crystal & case & theory & remark & thermochemical threshold E$_{th}$(0 K) [eV] \\
\hline
gas-phase dissociative electron attachment e⁻ + OsMe → Os + CH3⁻ & - & r²SCAN-D4//ωB97X-D3(BJ) & not checked against measurements & 2.83 \\
gas-phase ion-pair formation e⁻ + RhCp(NMe3) → RhCp⁻ + NMe3⁺ + e⁻ & - & B2GP-PLYP-D3(BJ)//ωB97X-D3(BJ) & not checked against measurements & 8.35 \\
gas-phase dissociative ionization e⁻ + i-C3F7I → CF3CFI⁺ + CF3 + 2 e⁻ & parent molecule: heptafluoro-2-iodopropane & r²SCAN-D4//ωB97X-D3(BJ) & - & 11.98 \\
Br⁻ + MoClBr⁺ ion-pair channel of gas-phase MoClBr$_{2}$ under electron impact & - & r²SCAN-D4//ωB97X-D3(BJ) & not checked against measurements & 8.52 \\
gas-phase negative ion formation via e⁻ + PF$_{2}$ → PF + F⁻ & - & PBE0-D3(BJ)//ωB97X-D3(BJ) & not checked against measurements & 1.81 \\
the gas-phase dissociative electron attachment e⁻ + PdOBr → PdO⁻ + Br & - & CCSD(T)//ωB97X-D3(BJ) & not checked against measurements & 0.79 \\
gas-phase dissociative electron attachment e⁻ + GeHMeCl2 → GeHCl2⁻ + CH3 & - & CCSD(T)//ωB97X-D3(BJ) & not checked against measurements & 0.41 \\
gas-phase dissociative ionization e⁻ + MoO2Cl(OMe) → MoOCl(OMe)⁺ + O + 2 e⁻ & - & CCSD(T)//ωB97X-D3(BJ) & not checked against measurements; some of this molecule's thresholds have a large triples correction & 14.56 \\
gas-phase dissociative electron attachment e⁻ + ZnMe(CH2tBu) → Zn(CH2tBu) + CH3⁻ & - & ωB97M-V//ωB97X-D3(BJ) & not checked against measurements & 3.09 \\
the gas-phase dissociative ionization e⁻ + MoCl(CO)3 → MoCl(CO)2 + CO⁺ + 2 e⁻ & - & ωB97M-V//ωB97X-D3(BJ) & not checked against measurements; a ground state's spin is unsure & 15.89 \\
the gas-phase dissociative electron attachment e⁻ + SbF3 → SbF2⁻ + F & - & B2GP-PLYP-D3(BJ)//ωB97X-D3(BJ) & not checked against measurements & 3.60 \\
the gas-phase dissociative ionization e⁻ + BH2Br → BH2⁺ + Br + 2 e⁻ & - & CCSD(T)//ωB97X-D3(BJ) & not checked against measurements & 12.73 \\
gas-phase dissociative electron attachment e⁻ + V(O)Me2 → VMe2 + O⁻ & - & r²SCAN-D4//ωB97X-D3(BJ) & not checked against measurements & 5.38 \\
the gas-phase ion-pair formation e⁻ + SiMe2(iPr) → SiMe(iPr)⁺ + CH3⁻ + e⁻ & - & r²SCAN-D4//ωB97X-D3(BJ) & not checked against measurements & 10.13 \\
gas-phase dissociative ionization e⁻ + iPrCpH → C7H9 (SMILES C[CH]C1=CC=CC1) + CH3⁺ + 2 e⁻ & parent molecule: 1-isopropylcyclopentadiene & ωB97M-V//ωB97X-D3(BJ) & - & 12.62 \\
gas-phase negative ion formation via e⁻ + HCNH → HCN + H⁻ & parent molecule: iminomethyl radical & CCSD(T)//ωB97X-D3(BJ) & not checked against measurements & -0.01 \\
gas-phase ion-pair formation e⁻ + Mo(NMe2)4 → Mo(NMe2)3⁺ + NMe2⁻ + e⁻ & - & ωB97M-V//ωB97X-D3(BJ) & not checked against measurements; a ground state's spin is unsure & 8.26 \\
the gas-phase dissociative ionization e⁻ + ZnH(CF3) → Zn(CF3) + H⁺ + 2 e⁻ & - & PBE0-D3(BJ)//ωB97X-D3(BJ) & not checked against measurements & 16.82 \\
the gas-phase dissociative electron attachment e⁻ + SiEtCl → SiEt⁻ + Cl & - & CCSD(T)//ωB97X-D3(BJ) & not checked against measurements & 3.61 \\
H⁻ production by DEA to gas-phase MnH(CO)5 with Mn(CO)5 as the neutral fragment & - & r²SCAN-D4//ωB97X-D3(BJ) & not checked against measurements & 2.06 \\
the gas-phase dissociative ionization e⁻ + LaFCl2 → LaCl2⁺ + F + 2 e⁻ & - & B2GP-PLYP-D3(BJ)//ωB97X-D3(BJ) & not checked against measurements & 12.62 \\
gas-phase dissociative electron attachment e⁻ + BMe2(NMe2) → BMe(NMe2)⁻ + CH3 & - & PBE0-D3(BJ)//ωB97X-D3(BJ) & not checked against measurements & 4.45 \\
gas-phase dissociative electron attachment e⁻ + MgCp(SH) → Mg(SH)⁻ + Cp & - & r²SCAN-D4//ωB97X-D3(BJ) & not checked against measurements & 2.17 \\
dissociative electron capture by Co(CO)$_{2}$(NO) in the gas phase giving Co(CO)$_{2}$ + NO⁻ & - & CCSD(T)//ωB97X-D3(BJ) & not checked against measurements; some of this molecule's thresholds have a large triples correction & 1.74 \\
Fe(C$_{2}$H$_{4}$)(CO)$_{3}$⁺ + CO + 2e⁻ channel in electron ionization of gas-phase Fe(C$_{2}$H$_{4}$)(CO)$_{4}$ & - & PBE0-D3(BJ)//ωB97X-D3(BJ) & not checked against measurements; the double hybrid and the other functionals disagree; a ground state's spin is unsure & 8.33 \\
gas-phase dissociative electron attachment e⁻ + Ni(C2Me2)(CO)3 → Ni(CO)3⁻ + MeC≡CMe & C2Me2: 2-butyne & r²SCAN-D4//ωB97X-D3(BJ) & not checked against measurements & -0.68 \\
gas-phase dissociative electron attachment e⁻ + WCl5(OiPr) → WCl4(OiPr) + Cl⁻ & - & B2GP-PLYP-D3(BJ)//ωB97X-D3(BJ) & not checked against measurements & -1.00 \\
dissociative electron attachment to gas-phase Ni(CO)(PF$_{3}$) producing Ni(CO)⁻ and PF$_{3}$ & - & PBE0-D3(BJ)//ωB97X-D3(BJ) & not checked against measurements & 1.03 \\
the gas-phase dissociative ionization e⁻ + MoO2(OMe)2 → MoO(OMe)2 + O⁺ + 2 e⁻ & - & ωB97M-V//ωB97X-D3(BJ) & not checked against measurements; a ground state's spin is unsure & 20.09 \\
the gas-phase dissociative ionization e⁻ + MoCl4(PMe3)2 → MoCl3(PMe3)2 + Cl⁺ + 2 e⁻ & - & ωB97M-V//ωB97X-D3(BJ) & not checked against measurements & 16.13 \\
gas-phase dissociative ionization e⁻ + Fe(CO)4(CNMe) → Fe(CO)4 + CNMe⁺ + 2 e⁻ & CNMe: methyl isocyanide & ωB97M-V//ωB97X-D3(BJ) & the double hybrid and the other functionals disagree; a ground state's spin is unsure & 13.01 \\
gas-phase dissociative ionization e⁻ + SnMe3(tBu) → SnMe3⁺ + tBu + 2 e⁻ & - & r²SCAN-D4//ωB97X-D3(BJ) & not checked against measurements & 8.62 \\